{"formula": "GeO2 on Ge(001) (model 2)", "case": "Ge dangling bond (backed by three Ge) (charge -1; 0.3 Å into the amorphous GeO2 from the interface; nearest its centre are Ge at 0.0 Å, Ge at 2.5 Å and Ge at 2.6 Å) in a stack", "xc": "PBEsol on HSE06 geometries", "remark": "atoms' shifts narrowly missed their lab check; one small model of the interface", "defect-induced Ge 2p core-level binding energy shift (initial-state approximation, single atom at 4.0 Å from the defect centre, 2nd highest in value of 3 groups there) [eV]": -0.21, "defect-induced Ge 2p XPS binding energy shift in the initial-state approximation for the one atom of the highest-valued of 3 types located 4.0 Å from the center of the defect [eV]": -0.13, "initial-state contribution to the defect-induced Ge 2p binding-energy shift of an atom 4.1 Å from the defect's center [eV]": -0.27, "initial-state contribution to the defect-induced O 1s binding-energy shift of an atom 4.1 Å from the defect's center [eV]": -0.12}